* α-titanium, +0.8% biaxial strain in the (0001) plane: GFN1-xTB (tight binding) E_strained − E_unstrained 2.557 meV per atom, average in-plane stress (σxx + σyy)/2 (tensile > 0) 2.015 GPa